crystal; space group; functional; formation energy [eV atom⁻¹]
PdAgBe4; F-43m; GGA-PBEsol; -0.24
KBeBO3; P21; r2SCAN+rVV10; -2.64
Ca3 Ge3 Sr2; I-42m; r²SCAN; -0.70
Co1 Hf5 Lu1 Te2; Amm2; r2SCAN+rVV10; -0.55
Ag6 Cl1 F2; P-3m1; r2SCAN+rVV10; -0.65
Cs1 Na1 Pd1 Sb2; Cmcm; r2SCAN+rVV10; -0.56
Pb1 S1 Se1 Sn1; P4mm; rev-vdW-DF2; -0.53
niobium dioxyfluoride; Cmmm; r²SCAN; -3.03